Computed values

## monoclinic Cd₅Zn₃S₇Te (space group Cm, no. 8), neutral point defect Oᵢ, 32-atom cell, from the pure elements
HSE results
remark: doubtful: it includes the strain energy of another functional's geometry
defect formation energy: -0.2 eV